## (101) face of low cristobalite (SiO2) bearing 4.9 Cl atoms per nm², etch step (*O)3SiCl + HF(g) + HF(g) → (*O)2SiClF + *OH + HF(g) (HF breaking the Si-O back bond, with a second HF as the proton's relay), periodic slab with a lateral area of 1.63 nm²
transition-state theory on HSE06-D3(BJ)//r2SCAN+rVV10 with a ωB97M-V cluster correction results
remark: r2SCAN+rVV10 missed its lab check on barriers; the products lie above the transition state; this method's largest rise lies between other states
log10 of the rate constant of crossing the barrier in s⁻¹ (from the adsorbed state, 25 °C): -5.1
log10 of the rate constant of crossing the barrier in s⁻¹ (from the adsorbed state, 250 °C): 2.0
log10 of the rate constant of crossing the barrier in s⁻¹ (from the adsorbed state, 600 °C): 5.8